DFT results

We ran r2SCAN+rVV10 on the Sr-Mg-Bi compound SrMg5Bi4 (P-3m1) (remark: without LO-TO splitting) and found that its highest zone-center phonon frequency is 239 cm-1.
We ran r2SCAN meta-GGA on the calcium scandium fluoride CaScF5 (Immm) (remark: without LO-TO splitting) and found that its highest zone-center phonon frequency is 551 cm-1.
When YRh5 (P6/mmm) is calculated with r2SCAN meta-GGA (remark: has imaginary modes; without LO-TO splitting), the highest zone-center phonon frequency is 275 cm-1.
When B2MnO6Sr (R-3) is calculated with r2SCAN+U (remark: without LO-TO splitting), the highest zone-center phonon frequency is 1239 cm-1.
When alpha-calcium diphosphate is calculated with r2SCAN meta-GGA (remark: without LO-TO splitting), the highest zone-center phonon frequency is 1202 cm-1.
When AsLaS3 (Pna2_1) is calculated with r2SCAN meta-GGA (remark: without LO-TO splitting), the highest zone-center phonon frequency is 363 cm-1.
We ran r2SCAN+rVV10 on the scandium indium zirconium selenide Sc3In3ZrSe8 (R-3m) (remark: without LO-TO splitting) and found that its highest zone-center phonon frequency is 276 cm-1.
We ran r2SCAN meta-GGA on cementite-type CCr3 (remark: without LO-TO splitting) and found that its highest zone-center phonon frequency is 672 cm-1.